Calculated properties

rutile TiO₂ (110), 6.4 Å film; rigid-ion Morse (force field); surface energy γ: 1.54 J/m^2; vs expt.: TiO2 (rutile, P42/mnm): mean surface energy = 2.2 J/m² (surface enthalpy)
SnGe₂Se₂Te (112̄0) [P3m1], 6.2 Å film; PET-OMAD-S (machine-learned potential); surface energy γ: 0.48 J/m^2
Na₃AsS₄ (001) [I4̄3m], 17.5 Å film; PET-MAD-S 1.6 (machine-learned potential); surface energy γ: 0.31 J/m^2
NbWC₂ (110) [P4/mmm], 4.4 Å film; optB86b-vdW (remark: doubtful: it includes the strain energy of another functional's geometry); surface energy γ: 1.62 J/m^2
MgZnO2 [P3m1], (11-20) surface, 8.2 Å film; rigid-ion Morse (force field); surface energy γ: 1.27 J/m^2
Fe₃Co₂Pt (100) [P2/m], 19.0 Å film; PBE; surface energy γ: 1.77 J/m^2
Fe₃Ge (111) [Pm3̄m], 4.1 Å film; revPBE (remark: doubtful: it includes the strain energy of another functional's geometry); surface energy γ: 1.34 J/m^2
Ge [P63/mmc], (0001) surface, 17.4 Å film; LDA (VWN) (remark: doubtful: it includes the strain energy of another functional's geometry); surface energy γ: 0.46 J/m^2; vs expt.: Ge (Fd-3m): surface energy = 1.06 J/m² ({111} implied)
Mg₆SeTe₅ (101̄0) [P3̄m1], 10.7 Å film; PET-MAD-S 1.6+D3(BJ) (machine-learned potential); surface energy γ: 0.78 J/m^2
Ti2CN [Pmmn], (001) surface, 6.0 Å film; r2SCAN (remark: doubtful: it includes the strain energy of another functional's geometry); surface energy γ: 4.02 J/m^2
V₃RuCo₂Si₃ (100) [Imm2], 3.9 Å film; PBEsol; surface energy γ: 2.11 J/m^2
pyrite-type PtBi2 [Pa-3], (001) surface, 10.1 Å film; MACE-MPA-0 (machine-learned potential); surface energy γ: 0.42 J/m^2